Simulation summary

compound & space group & system & method & WF [eV] \\
\hline
BaLaZn$_2$Si$_2$ & P$\bar{3}$m1, No. 164 & (11$\bar{2}$0) face, 8.5 Å thin film & DFT (PBEsol) & 3.16 \\